clinopyroxene magnesium metagermanate (C2/c, no. 15), Mo replacing Mg (site 2 of 2), 8.33% Mo substitution
functional: PBEsol+DMFT
largest long-lived d-shell local moment in the paramagnetic state: 2.828 μ_B
largest unscreened (instantaneous) d-shell local moment: 2.962 μ_B

cubic MnIr3 (Pm-3m, no. 221)
functional: PBEsol+DMFT
largest long-lived d-shell local moment in the paramagnetic state: 1.706 μ_B
largest unscreened (instantaneous) d-shell local moment: 2.598 μ_B
ratio of the quasiparticle effective mass to the band mass: 2.388